DFT results

With DFT-r2SCAN, we obtain for LiCuNpS3 (space group Cmcm) a dNN(Cu–S) of 2.27 angstrom, a dNN(Np–S) of 2.69 angstrom and a dNN(Li–S) of 2.78 angstrom.